compound & space group & theory & computed E_gap with SO coupling [eV] \\
\hline
BaSe₂S & P-42₁m, No. 113 & derived from HSE06 and from r2SCAN's bands fitted to HSE06's (with spin-orbit coupling) & 1.86 \\
LaBiMn₄O₁₂ & P-31m, No. 162 & r2SCAN+U & 1.41 \\